Computed values

We ran r²SCAN on cubic Ra₂PaAmO₆ [Fm3̄m] and found that its EFG tensor eigenvalue Vzz for Ra is -1.17 ×10²¹ V/m², its asymmetry parameter of the electric field gradient at Ra is 0.00, its EFG tensor eigenvalue Vzz for O is -2.10 ×10²¹ V/m², its asymmetry parameter of the electric field gradient at O is 0.08, its abs(CQ) for O is 1.30 MHz and its O NQR frequency ν_NQR (highest line) is 0.390 MHz.
When triclinic C₁₂H₁₈Cd₃N₁₂O₂S₄ [P1̄] is calculated with r²SCAN+rVV10, the Pugh's ductility index (B/G) is 1.68, the longitudinal elastic wave velocity (vl) is 3.22 km s⁻¹, the transverse speed of sound is 1.86 km s⁻¹, the mean sound speed is 2.06 km s⁻¹, the Debye temperature (ΘD) is 274 K and the theoretical minimum κL is 0.77 W/m·K.
When orthorhombic LaY₅Sc₂ [Pbam] is calculated with r²SCAN, the volume per atom is 31.9 Å3/atom.
We ran r²SCAN on Sr2MgAu4In3 [P-4m2] and found that its real part of the dielectric function at 633 nm is -13 and its ε2 at 633 nm is 14.
We ran r²SCAN+rVV10 on monoclinic CdRuCl₆ [C2/m] and found that its hull distance is 75 meV atom⁻¹, its atomisation energy per atom is 2.94 eV atom⁻¹ and its ρ is 3.14 g/cc.
When monoclinic Cu₂MoO₅ [C2/m] is calculated with r²SCAN shifted to the HSE06 gap, the refractive index at 589 nm at 10° to the c axis is 2.19, the refractive index for 589 nm light polarised parallel to the b-axis is 2.26 and the refractive index at 589 nm for light polarized at 41° to a is 2.27.
We ran r²SCAN + SOC on triclinic C₃₈H₁₈O₁₂S₂ [P1̄] and found that its r2SCAN band gap with spin-orbit coupling is 1.83 eV.
When RbLiNbCl6 [P-31c] is calculated with r²SCAN+rVV10, the Cl NQR frequency ν_NQR (highest line) is 8.16 MHz.